Simulation summary

Formula, Space group, Case, Method, Remark, Result
SnSrS3, No. 62, -, "a photodiode's simulation (drift-diffusion, with HSE06's gap and AMSET on r²SCAN's bands)", "for evenly absorbed light, since the calculation absorbs none", photodetector bandwidth 0.90 GHz; photocurrent density at saturation 238.9 A/cm²
Sn3WO6, C2/c, -, "a photodiode's simulation (drift-diffusion, with HSE06's gap and AMSET on r²SCAN's bands)", -, photodetector bandwidth 3.29 GHz; bandwidth-efficiency product 3.24 GHz; photocurrent density at saturation 2095.0 A/cm²
Cd4TeS3, I-42m, "wavelength: 670, thickness: 2500, diameter: 30, bias: 5, gap: HSE06, bands: semilocal", "a photodiode's simulation (drift-diffusion, with HSE06's gap and AMSET on r²SCAN's bands)", -, photodetector bandwidth 9.68 GHz; QE at 670 nm 100 %; bandwidth-efficiency product 9.67 GHz; photocurrent density at saturation 827.0 A/cm²
27R-silicon carbide, No. 160, -, "a photodiode's simulation (drift-diffusion, with HSE06's gap and AMSET on r²SCAN's bands)", -, photodetector bandwidth 22.46 GHz; bandwidth-efficiency product 22.46 GHz; photocurrent density at saturation 1435.52 A/cm²; QE at 193 nm 100 %
SbSe2, C2/m, -, "a photodiode's simulation (drift-diffusion, with HSE06's gap and carriers and r²SCAN+rVV10's spectrum)", -, photodetector bandwidth 18.46 GHz; bandwidth-efficiency product 15.82 GHz; photocurrent density at saturation 32172.1 A/cm²
germanium disulfide (GeS2), No. 122, -, "a photodiode's simulation (drift-diffusion, with HSE06's gap and AMSET on r²SCAN's bands)", -, photodetector bandwidth 3.55 GHz; bandwidth-efficiency product 3.55 GHz; photocurrent density at saturation 283.1 A/cm²; QE at 213 nm 100 %
NbS2BrCl, No. 2, -, "a photodiode's simulation (drift-diffusion, with HSE06's gap and AMSET on r²SCAN's bands)", -, photodetector bandwidth 0.86 GHz; bandwidth-efficiency product 0.86 GHz; photocurrent density at saturation 34.0 A/cm²; QE at 355 nm 100 %
Ag2GeTe2S, No. 36, -, "a photodiode's simulation (drift-diffusion, with HSE06's gap and AMSET on r²SCAN's bands)", -, photodetector bandwidth 16.34 GHz; bandwidth-efficiency product 16.34 GHz; photocurrent density at saturation 1037.6 A/cm²; QE at 780 nm 100 %
Bi2PdK2, No. 63, -, "a photodiode's simulation (drift-diffusion, with HSE06's gap and carriers and r²SCAN+rVV10's spectrum)", -, photodetector bandwidth 4.68 GHz; bandwidth-efficiency product 4.68 GHz; photocurrent density at saturation 321.7 A/cm²; QE at 850 nm 100 %
NaCl-type sodium bromide, -, -, "a photodiode's simulation (drift-diffusion, with HSE06's gap and AMSET on r²SCAN's bands)", -, photodetector bandwidth 2.14 GHz; bandwidth-efficiency product 2.14 GHz; photocurrent density at saturation 102.4 A/cm²; QE at 193 nm 100 %
RuPSe, P21/c, -, "a photodiode's simulation (drift-diffusion, with HSE06's gap and carriers and r²SCAN's spectrum)", "for evenly absorbed light, since the calculation absorbs none", photodetector bandwidth 14.84 GHz; photocurrent density at saturation 9057.9 A/cm²
Zn2AlO2N, Cmc21, -, "a photodiode's simulation (drift-diffusion, with HSE06's gap and AMSET on r²SCAN's bands)", "for evenly absorbed light, since the calculation absorbs none", photodetector bandwidth 20.16 GHz; photocurrent density at saturation 5535.6 A/cm²
SbAsSe3, No. 62, -, "a photodiode's simulation (drift-diffusion, with HSE06's gap and AMSET on r²SCAN's bands)", -, photodetector bandwidth 5.05 GHz; bandwidth-efficiency product 5.05 GHz; photocurrent density at saturation 5821.7 A/cm²
orthorhombic barium orthosilicate, -, -, "a photodiode's simulation (drift-diffusion, with HSE06's gap and AMSET on r²SCAN's bands)", -, photodetector bandwidth 0.12 GHz; bandwidth-efficiency product 0.02 GHz; photocurrent density at saturation 54.7 A/cm²; QE at 193 nm 13 %
Ag2HgSiTe3Se, Cm, -, "a photodiode's simulation (drift-diffusion, with HSE06's gap and carriers and r²SCAN+rVV10's spectrum)", -, photodetector bandwidth 33.92 GHz; bandwidth-efficiency product 30.59 GHz; photocurrent density at saturation 11950.9 A/cm²; QE at 940 nm 90 %
ScRhTe, F-43m, -, "a photodiode's simulation (drift-diffusion, with HSE06's gap and carriers and r²SCAN+rVV10's spectrum)", -, photodetector bandwidth 18.18 GHz; bandwidth-efficiency product 18.17 GHz; photocurrent density at saturation 1509.5 A/cm²; QE at 850 nm 100 %